CsAl3Te5 (P21/c, No. 14)
functional: r2SCAN+rVV10
shear modulus: 10 GPa
Young's modulus: 25 GPa

LiTi4N4 (I4/mmm, No. 139), spin-orbit: if heavy
functional: DFT (r2SCAN)
resistivity at 300 K of a square wire 8 nm wide in r2SCAN, with any correction for spin-orbit coupling: 30.2 μΩ cm

LaZnPO (P4/nmm, No. 129), temperature: 300
functional: hybrid DFT (HSE06)
lattice thermal conductivity in its best direction at 300 K by the Boltzmann equation in HSE06: 10.52 W/(m K)
mean lattice thermal conductivity with one isotope of each element at 300 K by the Boltzmann equation in HSE06: 8.25 W/(m K)
share of the heat-carrying phonons' scattering that is by four-phonon collisions at 300 K by the Boltzmann equation in HSE06: 5.9 %
free path beyond which half of the heat is carried at 300 K by the Boltzmann equation in HSE06: 30.8 nm
lattice thermal conductivity along a at 300 K by the Boltzmann equation in HSE06: 10.52 W/(m K)
lattice thermal conductivity along b at 300 K by the Boltzmann equation in HSE06: 10.52 W/(m K)

NbV3O4(AsO4)4 (P4, No. 75)
functional: r2SCAN+rVV10
volume: 12 Å³/atom